formula	symmetry	case	functional	remark	distance from the Mg atom to its nearest neighbour, N (charge +1) [Å]	displacement of the Mg atom from the lattice site (charge +1) [Å]	distance from the Mg atom to its nearest neighbour, N (charge -1) [Å]	displacement of the Mg atom from the lattice site (charge -1) [Å]	distance from the Mg atom to its nearest neighbour, N (charge -2) [Å]	displacement of the Mg atom from the lattice site (charge -2) [Å]
silicon carbodiimide nitride	Aea2, orthorhombic	Mg_C	HSE06 hybrid DFT	this charge state isn't settled	2.11	2.45	1.91	1.55	1.94	1.22